First-principles data

| crystal | space group | system | theory | remark | result |
|---|---|---|---|---|---|
| hydroxyl-covered wurtzite-type ZnO(0001) bearing 5.6 bridge-bonded OH groups per square nanometer | - | surface Zn atom (bonded to 3 O, and to O of the adsorbate; 1.2 Å below the adsorbate-free surface's top heavy atom) beside reacted iPrOH (split into C3H7O (on Zn) and H (on O)), coverage 0.92 per nm² | r2SCAN ΔSCF on r2SCAN+rVV10 geometries | the slab has an unscreened polarization field; the slab's own field lowers the top's lines by roughly 0.2 eV against the substrate's; other products may be lower | core-level Zn 2p3/2 binding-energy shift (relative to the substrate's own line) 0.14 eV; initial-state part of the Zn 2p3/2 shift (relative to the substrate's own line) -0.04 eV |
| gas-phase ion-pair formation e⁻ + GeMe2(NMe2) → GeMe2⁻ + NMe2⁺ (rearranged) + e⁻ | - | - | PBE0-D3(BJ)//ωB97X-D3(BJ) | not checked against measurements | thermochemical threshold energy at 0 K 7.34 eV |
| ZnInGaO4 | R3m | Si on In's site, ordered model, charge +1 | HSE06 (partly with r2SCAN force constants) + T-matrix | not checked against measurements; the defect's scattering is probably a little low; a charged defect's resonance can depend on the cell's size; the real, disordered material conducts heat much less well | lowest resonant phonon-scattering frequency (sharp or broad, from the scattering phase shifts) 2.7 THz |
| TS1 (Ti(OH)$_{3}$-OTi(OH)$_{3}$ + HCl, Ti–O cleavage, TiO$_{2}$ cluster model, aq.) | - | 3 further explicit waters, etchant at 1 mol/L, its parts already together, a path on which the metal first binds the new group; at this point: Ti-Cl forms | ωB97M-V/SMD//B3LYP-D4 | - | Ti-Cl Wiberg bond order (forming bond) 0.13 |